r²SCAN predicts that Sc at the Σ17 (530)[001] STGB in bcc Mo (one solute atom per 0.87 nm²) (remark: not checked against measurements) has a solute energy at the most stable free-surface site on either side of the fracture, relative to substitutional solution in bulk Mo (negative = segregates) of -1.70 eV.